Calculations on α-quartz SiO2(0001) (12.7 Å thick film) with DFT (PBEsol) yield a surface energy of 2.38 J/m2. Measurements on SiO2 (quartz, P3121) find a mean surface energy of 0.78 J/m² (powder). Calculations on neutral Si on the Ge site (SiGe) in cubic Si4GeC3 (space group #215) (32-atom host supercell, chemical potentials taken from the elemental phases) with PET-OMAD-S (machine-learned potential) yield a defect formation energy of -0.27 eV. Calculations on C at the N position (CN) in wurtzite AlN (space group #186) (on 1 of 18 sublattice sites) with DFT-LDA yield a unit cell dimension a of 3.114 Å, a unit cell dimension c of 4.938 Å, an average distance from the impurity site to the 4 nearest atoms of 1.942 Å and a lattice volume change on a per-atom basis of 0.970 %. With DFT-LDA, we obtain for SnPtS4 (space group C2/m) a hole effective mass mh* harmonically averaged over directions of 0.476 m0. With DFT (PBE), we obtain for matlockite-type SrFCl(100) (10.4 Å thick film) a surface energy of 0.44 J/m2. With DFT-LDA, we obtain for tetragonal ordered Rb0.5K0.5Cl (space group #123) a unit cell dimension a of 4.405 Å, a unit cell dimension c of 6.229 Å, a mass density of 2.685 g/cm^3, an avg. NN distance rNN of 3.115 Å and a closest atom–atom distance of 3.115 Å. When Rb0.5K0.5Cl (alloy, rock salt, Fm-3m) is measured, the density is 2.434 g/cm³ (300 K, X-ray density). Calculations on a (110) surface slab of TiH2 (thickness ~8 Å, Lu replacing the outermost Ti atoms) with PBE+SOC yield a work function φ of 2.75 eV. Calculations on trigonal ordered NbMoS2.5Se1.5 (space group #156) with r2SCAN+rVV10 (remark: doubtful: it includes the strain energy of another functional's geometry) yield a ΔEf of -0.98 eV atom⁻¹. Calculations on hexagonal LaYCl6 (space group #174) with DFT (PBE) yield a ΘD (elastic) of 246.8 K. Calculations on monoclinic ordered Al0.75Ga0.25P0.5As0.5 (space group #6) with DFT (PBEsol) yield a theoretical bandgap energy of 1.24 eV. Calculations on vacancy-ordered double perovskite Cs2WCl6(110) (space group #225) (3.6 Å thick film) with vdW-DF-C09 (remark: doubtful: it includes the strain energy of another functional's geometry) yield a surface energy of 0.30 J/m2. Calculations on the (100) surface of RuAl2 (space group I4/mmm) (6.3 Å film) with TPSS yield a work function φ of 4.20 eV.